Computed values

According to HSE06, Al₂SbP (112̄0) (space group R3m) (thickness t = 4.1 Å) has a theoretical minimum direct band gap of 2.632 eV.
According to PBEsol, the (100) surface of GaPb2Sn2 (space group P2/c) (6.1 Å film) has an E_vac − E_F of 3.70 eV.
At the PBE level, the (110) surface of LaNO4 (space group I41/amd) (5.0 Å film) shows a surface formation energy of 0.44 J/m^2.
According to PBEsol, Sn₂SSe (112̄0) (space group R3̄m) (thickness t = 8.3 Å) has an electron affinity of 3.84 eV.
According to WC, rocksalt HfC (110) (thickness t = 6.6 Å) has a D(E) averaged from about 0.2 eV below to about 0.2 eV above E_F of 0.243 states/eV per atom.
At the HSEsol level, the (11-20) surface of CuPt-ordered GaAlAs2 (space group R3m) (10.2 Å film) shows an IP of 5.61 eV.
At the PBE+D3(BJ) level, a sheet of PdNb2S6 (space group C2/m) (1 layer) shows a theoretical E_gap of 0.00 eV.
At the PBE+D3 level, orthorhombic Cu₂GeSe₃ (100) (thickness t = 8.0 Å) (remark: doubtful: it includes the strain energy of another functional's geometry) shows a surface formation energy of 0.64 J/m^2.